r2SCAN shifted to the HSE06 gap run on monoclinic CsMgVO₄ (cesium magnesium vanadium oxide) in P2₁/m finished: long-wavelength limit of the optical refractive index n_∞ = 1.68, ε_∞ = 2.83, index of refraction n for 589 nm light = 1.71, zero-frequency electronic birefringence Δn(0) = 0.100, birefringence Δn at 589 nm = 0.107, Abbe number (ν_d) = 32
r2SCAN run on orthorhombic Mg-V-Rh compound Mg₂VRh₃ in Cmmm finished: theoretical band gap E_g = 0.0 eV
r2SCAN shifted to the HSE06 gap run on trigonal KCoS₂ (potassium cobalt sulfide) in P3̄m1 finished: theoretical E_onset − E_g = 0.62 eV, photon energy at which the direct absorption coefficient reaches 10 μm⁻¹ = 2.94 eV, absorption coefficient at 589 nm from direct transitions = 0.00 per μm, limiting efficiency of a 0.5-micrometre-thick solar cell based on the direct absorption spectrum = 5.3 %
r2SCAN run on monoclinic Nb₃Rb₂O₅Cl₇ in C2/c finished: C11 = 36.9 GPa, C12 = 14.9 GPa, C13 = 14.8 GPa, C22 = 105 GPa, C23 = 40.6 GPa, C33 = 71.5 GPa
r2SCAN run on monoclinic Pr-Cu-Cd compound Pr₂Cu₂Cd in C2/m finished: reflectivity at 450 nm = 43 %, reflectivity at 550 nm = 53 %, reflectivity at 633 nm = 61 %, reflectivity at 650 nm = 62 %
r2SCAN run on orthorhombic Sr-Zn-In compound Sr₆Zn₅In in Cmmm finished: bare conduction-electron plasma energy E_p = 3.72 eV, lowest of the three principal unscreened plasma energies = 3.56 eV, lowest plasmon excitation energy = 9.48 eV, Q_LSP (−ε′/ε″) at 633 nm = 0.63, solar absorptance of an opaque sample = 32 %, daylight transmittance of a 10 nm film = 37 %
r2SCAN+U run on trigonal SrFeRuO₆ (strontium iron ruthenium oxide) in P312 finished: C11 = 220 GPa, C12 = 104 GPa, C13 = 63.8 GPa, C33 = 116 GPa, C44 = 41.9 GPa, C15 = -17.2 GPa
r2SCAN run on KAc2CuO5 in P4/mbm finished: EFG V_zz (K) = -2.37 ×10²¹ V/m², K quadrupolar asymmetry parameter η_Q = 0.00, magnitude of the K quadrupole coupling constant = 3.45 MHz, highest ν_NQR(K) = 1.73 MHz, EFG V_zz (Cu) = -8.51 ×10²¹ V/m², Cu quadrupolar asymmetry parameter η_Q = 0.18
r2SCAN run on tetragonal MgPt₇Ge₂ (magnesium platinum germanide) in I4/mmm finished: imaginary part of the dielectric constant due to interband transitions at 0.5 eV = 100, imaginary part of the dielectric constant due to interband transitions at 0.75 eV = 50, imaginary part of the dielectric constant due to interband transitions at 1 eV = 36, imaginary part of the dielectric constant due to interband transitions at 1.25 eV = 48, imaginary part of the dielectric constant due to interband transitions at 1.5 eV = 35, imaginary part of the dielectric constant due to interband transitions at 2 eV = 25
r2SCAN run on tetragonal FeScPH in P4/nmm finished: mean atoms-in-molecules (AIM) charge on Sc = 1.69 e, mean atoms-in-molecules (AIM) charge on Fe = 0.39 e, mean atoms-in-molecules (AIM) charge on P = -1.40 e, mean atoms-in-molecules (AIM) charge on H = -0.67 e
r2SCAN run on tetragonal Sr-Y-Pt-Zn compound Sr₂YPt₄Zn₃ in P4̄m2 finished: N(E_F) with SOC = 0.45 per eV per atom
r2SCAN+U run on rhombohedral TlBe₂VF₈ (thallium beryllium vanadium fluoride) in R3̄ finished: magnetic moment = 0.2 μB/atom
r2SCAN run on orthorhombic Mg-Co-Zn compound MgCo₅Zn₇ in Imm2 finished: Co–Co nearest-neighbor distance = 2.39 Å, nearest-neighbour bond length d(Co–Zn) = 2.45 Å, nearest-neighbour bond length d(Mg–Zn) = 2.71 Å
r2SCAN run on orthorhombic Hf-Ti-Sn compound Hf₃Ti₂Sn in Cmmm finished: number of 5p electrons per tin atom in filled states = 3.1, occupied Sn 5p band centre relative to E_F = -3.09 eV
r2SCAN run on hexagonal ZnMn₄SiC₂ in P6̄m2 finished: number of 3d electrons per manganese atom in filled states = 5.7, occupied Mn 3d band centre relative to E_F = -2.98 eV, number of 3d electrons per zinc atom in filled states = 10, occupied Zn 3d band centre relative to E_F = -7.37 eV, number of 3p electrons per silicon atom in filled states = 2.9, occupied Si 3p band centre relative to E_F = -4.82 eV
r2SCAN+rVV10 run on triclinic La₂SiO₄I₂ in P1̄ finished: nearest-neighbour bond length d(Si–O) = 1.61 Å, nearest-neighbour bond length d(La–O) = 2.38 Å, nearest-neighbour bond length d(La–I) = 3.29 Å